DFT results

Formula	Symmetry	Method	Result
BaLaHOF2	R-3m	HSE	calculated band-gap energy 4.9 eV
monoclinic Rb3BAs2	#15	HSE	calculated band-gap energy 1.9 eV
ScVCo2Bi2	I-42d	r²SCAN	calculated density 9.59 g/cm³; energy relative to the most stable decomposition products 181 meV atom⁻¹; cohesive energy (E_coh) 3.94 eV per atom
rhombohedral V2NiF12	#148	optB86b-vdW	mean atomic volume 12 Å3/atom